[mBJ] tetragonal BiAsO₄ (space group I4₁/amd): conduction-band effective mass = 1.33 m₀